DFT results

[r2SCAN+rVV10] C16H24MnN6O10S4 (space group P-1): electron mass 13° off the [1−10] direction = 10 m_0, electron mass 9° off the [110] direction = 14 m_0
[r2SCAN+rVV10] C14H17NO2 (space group P21): conduction-band effective mass along b = 2.8 m_0, electron effective mass along a direction 20° from [100] = 8.7 m_0, effective mass of electrons at an angle of 20° to the normal of the ab plane = 19 m_0